Calculated properties

1. bare, unpassivated (-111) surface of the monoclinic polymorph of HfO2, C atom (bonded to 3 H and C; one of 4 alike) of intact adsorbed Si(OEt)4, surface coverage 0.76 nm⁻²: r2SCAN ΔSCF on r2SCAN+rVV10 geometries (remark: its lab check passed, but had no case like this) binding energy E_b of the carbon 1s level with respect to the vacuum level of the surface without adsorbates (calibrated to one measured line) 290.44 eV
2. slab of Si(110) whose top-layer atoms are each capped with one H, etch step (*Si)(*SiH)2Si(CH3) + HCl(g) → (*Si)(*SiH)SiCl(CH3) + *SiH2 (HCl breaking the Si-Si chain bond), simulation cell of 1.25 nm²: HSE06-D3(BJ)//r2SCAN+rVV10 with a CCSD(T) cluster correction (remark: r2SCAN+rVV10 missed its lab check on barriers) E_a (from the adsorbed state) 2.04 eV, E_TS (relative to separated reactants) 1.89 eV, activation energy of the reverse reaction 0.45 eV, effective activation energy E_a,eff (greatest rise from any state to any later state) 2.04 eV
3. gaseous Ti(NMe2)3(SMe)⁻, doublet, anion of: tris(dimethylamido)(methanethiolato)titanium: ωB97X-D3(BJ) Hirshfeld spin population of the methanethiolate ligand 0.04
4. clean GaAs(111)A-2×2, reaction Sb2(g) → Sb2* (adsorption of a growth species), 1.66 nm² cell: RPBE//r2SCAN+rVV10 (remark: not checked against measurements) adsorption energy E(surface + adsorbate) − E(surface) − E(free adsorbate) -0.64 eV